Computed values

formula  case  functional  remark  result
a-As₂Se₃  one H2O molecule, bottleneck geometry for a single cell: centre to nearest atom of the empty glass 2.18 Å, shortest guest–glass separation H···Se 2.28 Å  transition-state theory on r2SCAN+rVV10  not checked against measurements; a learned potential made the glass; may hold only below about 10^3 Pa; uncertain by an order of magnitude or more; a real film may be far more permeable  log₁₀ gas permeability in mol·m/(m²·s·Pa), that cell, dilute limit, 25 °C -15.4
a-LaAlO₃  one N2 molecule  transition-state theory on PBE0-D3(BJ) on r2SCAN+rVV10 geometries  not checked against measurements; a learned potential made the glass; uncertain by an order of magnitude or more; a real film may be far more permeable; in some cells a lower path may be missing, or the gas only turns or shifts at the saddle, or one of the path's saddles is unconfirmed, so the barrier may be too low, or what the saddle joins is unconfirmed, or the barrier is only a lower bound for its path, or the top is approximate, as no saddle converged  log10 P (P in mol m⁻¹ s⁻¹ Pa⁻¹, dilute gas, 25 °C, median of 5 cells) -69.6; log10 P (P in mol m⁻¹ s⁻¹ Pa⁻¹, dilute gas, 200 °C, median of 5 cells) -49.5; log10 P (P in mol m⁻¹ s⁻¹ Pa⁻¹, dilute gas, 400 °C, median of 5 cells) -39.2
a-TiSi₂O₆  one HCl molecule, at one cell's bottleneck, in a ring of 3 Ti, 3 Si and 6 O atoms, centred 2.05 Å from the nearest atom of the undisturbed glass, closest contact H to O 2.16 Å  transition-state theory on r2SCAN+rVV10  not checked against measurements; a learned potential made the glass; may hold only below about 10^5 Pa; for the intact gas, which may also react with the glass; uncertain by an order of magnitude or more; a real film may be far more permeable  log₁₀ gas permeability in mol·m/(m²·s·Pa), that cell, dilute limit, 25 °C -42.3
amorphous SiOₓ with x = 1.75 (modelled as Si40O70)  one NH3 molecule, at one cell's bottleneck, in a ring of 8 Si and 8 O atoms, centred 2.12 Å from the nearest atom of the undisturbed glass, closest contact H to O 2.26 Å  transition-state theory on r2SCAN+rVV10  not checked against measurements; the glass is a bond-switching model; may hold only below about 10^3 Pa; uncertain by an order of magnitude or more; a real film may be far more permeable  log₁₀ gas permeability in mol·m/(m²·s·Pa), that cell, dilute limit, 25 °C -27.2
amorphous TiO2  one N2 molecule, at one cell's bottleneck, in a ring of 7 Ti and 7 O atoms, centred 0.75 Å from the nearest atom of the undisturbed glass, closest contact N to O 2.07 Å  transition-state theory on r2SCAN+rVV10  not checked against measurements; a learned potential made the glass; bonds of the glass change; a lower path may be missing; uncertain by an order of magnitude or more; a real film may be far more permeable  log₁₀ gas permeability in mol·m/(m²·s·Pa), that cell, dilute limit, 25 °C -84.5; log₁₀ gas permeability in mol·m/(m²·s·Pa), that cell, dilute limit, 200 °C -59.1; log₁₀ gas permeability in mol·m/(m²·s·Pa), that cell, dilute limit, 400 °C -46.1
amorphous GeSe2  one He atom  transition-state theory on r2SCAN+rVV10  not checked against measurements; a learned potential made the glass; uncertain by an order of magnitude or more; a real film may be far more permeable  log10 P (P in mol m⁻¹ s⁻¹ Pa⁻¹, dilute gas, 25 °C, median of 5 cells) -18.3; log10 P (P in mol m⁻¹ s⁻¹ Pa⁻¹, dilute gas, 200 °C, median of 5 cells) -16.4; log10 P (P in mol m⁻¹ s⁻¹ Pa⁻¹, dilute gas, 400 °C, median of 5 cells) -15.4
a-MgAl₂O₄  one Ar atom, at one cell's bottleneck, in a ring of 4 Al, 1 Mg and 5 O atoms, centred 1.57 Å from the nearest atom of the undisturbed glass, closest contact Ar to O 2.48 Å  transition-state theory on r2SCAN+rVV10  not checked against measurements; a learned potential made the glass; bonds of the glass change; a lower path may be missing; uncertain by an order of magnitude or more; a real film may be far more permeable  log₁₀ gas permeability in mol·m/(m²·s·Pa), that cell, dilute limit, 25 °C -88.7; log₁₀ gas permeability in mol·m/(m²·s·Pa), that cell, dilute limit, 200 °C -61.1; log₁₀ gas permeability in mol·m/(m²·s·Pa), that cell, dilute limit, 400 °C -47.1
a-SnO₂  one triplet O2 molecule  transition-state theory on PBE0-D3(BJ) on r2SCAN+rVV10 geometries  not checked against measurements; a learned potential made the glass; the search can miss sites where the gas takes an electron or reacts; uncertain by an order of magnitude or more; a real film may be far more permeable; in some cells the gas is partly an ion, which semilocal DFT favours, or some of the gas's spin passes to the glass, or a lower path may be missing, or what the saddle joins is unconfirmed, or the barrier is only a lower bound for its path, or the top is approximate, as no saddle converged, or one of the path's saddles is unconfirmed, so the barrier may be too low  log10 P (P in mol m⁻¹ s⁻¹ Pa⁻¹, dilute gas, 25 °C, median of 5 cells) -89.3; log10 P (P in mol m⁻¹ s⁻¹ Pa⁻¹, dilute gas, 200 °C, median of 5 cells) -62.3; log10 P (P in mol m⁻¹ s⁻¹ Pa⁻¹, dilute gas, 400 °C, median of 5 cells) -48.5
borosilicate glass (Si₃₀B₈O₇₂ model, Si:B = 15:4)  one NH3 molecule, at one cell's bottleneck, in a ring of 7 Si, 1 B and 8 O atoms, centred 2.19 Å from the nearest atom of the undisturbed glass, closest contact H to O 2.04 Å  transition-state theory on r2SCAN+rVV10  not checked against measurements; the glass is a bond-switching model; may hold only below about 10^-2 Pa; a lower path may be missing; uncertain by an order of magnitude or more; a real film may be far more permeable  log₁₀ gas permeability in mol·m/(m²·s·Pa), that cell, dilute limit, 25 °C -31.8
amorphous MgSiO3  one H2O molecule  transition-state theory on r2SCAN on r2SCAN+rVV10 geometries  not checked against measurements; a learned potential made the glass; for the intact gas, which may also react with the glass; uncertain by an order of magnitude or more; a real film may be far more permeable; in some cells a lower path may be missing, or one of the path's saddles is unconfirmed, so the barrier may be too low, or the gas reacts beyond the saddle, or the top is approximate, as no saddle converged  log10 P (P in mol m⁻¹ s⁻¹ Pa⁻¹, dilute gas, 200 °C, median of 5 cells) -32.2; log10 P (P in mol m⁻¹ s⁻¹ Pa⁻¹, dilute gas, 400 °C, median of 5 cells) -27.3; log10 P (P in mol m⁻¹ s⁻¹ Pa⁻¹, dilute gas, 900 °C, median of 5 cells) -22.2
a-ZrO₂  one triplet O2 molecule, bottleneck geometry for a single cell: centre to nearest atom of the empty glass 1.53 Å, shortest guest–glass separation O···Zr 2.12 Å  transition-state theory on r2SCAN+rVV10  not checked against measurements; a learned potential made the glass; bonds of the glass change; the search can miss sites where the gas takes an electron or reacts; for the intact gas, which may also react with the glass; the gas reacts beyond the saddle; a lower path may be missing; uncertain by an order of magnitude or more; a real film may be far more permeable  log₁₀ gas permeability in mol·m/(m²·s·Pa), that cell, dilute limit, 25 °C -87.4; log₁₀ gas permeability in mol·m/(m²·s·Pa), that cell, dilute limit, 200 °C -60.9; log₁₀ gas permeability in mol·m/(m²·s·Pa), that cell, dilute limit, 400 °C -47.4
amorphous ZnSnO3  one H2O molecule  transition-state theory on r2SCAN+rVV10  not checked against measurements; a learned potential made the glass; for the intact gas, which may also react with the glass; may be too low, as a cell with no path isn't counted; uncertain by an order of magnitude or more; a real film may be far more permeable  base-10 log of the permeability in mol/(m s Pa) at 200 °C in the dilute-gas limit, median over one simulation cell -43.9; base-10 log of the permeability in mol/(m s Pa) at 400 °C in the dilute-gas limit, median over one simulation cell -35.8
a-WO₃  one Ar atom, bottleneck geometry for a single cell: centre to nearest atom of the empty glass 2.92 Å, shortest guest–glass separation Ar···O 2.99 Å  transition-state theory on r2SCAN+rVV10  not checked against measurements; a learned potential made the glass; its cells are open ones, with large voids; uncertain by an order of magnitude or more; a real film may be far more permeable  log₁₀ gas permeability in mol·m/(m²·s·Pa), that cell, dilute limit, 200 °C -12.7; log₁₀ gas permeability in mol·m/(m²·s·Pa), that cell, dilute limit, 400 °C -12.9
a-SiOₓ (x = 1.5, Si₄₄O₆₆ model)  one NH3 molecule  transition-state theory on r2SCAN on r2SCAN+rVV10 geometries  not checked against measurements; the glass is a bond-switching model; for the intact gas, which may also react with the glass; uncertain by an order of magnitude or more; a real film may be far more permeable; in some cells a lower path may be missing, or the gas only turns or shifts at the saddle, or one of the path's saddles is unconfirmed, so the barrier may be too low  log10 P (P in mol m⁻¹ s⁻¹ Pa⁻¹, dilute gas, 200 °C, median of 5 cells) -27.0; log10 P (P in mol m⁻¹ s⁻¹ Pa⁻¹, dilute gas, 400 °C, median of 5 cells) -23.7; log10 P (P in mol m⁻¹ s⁻¹ Pa⁻¹, dilute gas, 900 °C, median of 5 cells) -19.9
a-GeS₂  one Kr atom, bottleneck geometry for a single cell: centre to nearest atom of the empty glass 2.32 Å, shortest guest–glass separation Kr···S 3.10 Å  transition-state theory on r2SCAN+rVV10  not checked against measurements; a learned potential made the glass; uncertain by an order of magnitude or more; a real film may be far more permeable  log₁₀ gas permeability in mol·m/(m²·s·Pa), that cell, dilute limit, 25 °C -25.6; log₁₀ gas permeability in mol·m/(m²·s·Pa), that cell, dilute limit, 200 °C -21.4; log₁₀ gas permeability in mol·m/(m²·s·Pa), that cell, dilute limit, 400 °C -19.2
hydrogenated amorphous silicon carbonitride (SiCN:H) with 21% H (modelled as Si46N32C26H28)  one NH3 molecule, at one cell's bottleneck, in a ring of 10 Si, 6 C and 4 N atoms, centred 1.79 Å from the nearest atom of the undisturbed glass, closest contact H to N 1.85 Å  transition-state theory on r2SCAN+rVV10  not checked against measurements; the glass is a bond-switching model; may hold only below about 10^0 Pa; for the intact gas, which may also react with the glass; uncertain by an order of magnitude or more; a real film may be far more permeable  log₁₀ gas permeability in mol·m/(m²·s·Pa), that cell, dilute limit, 25 °C -23.4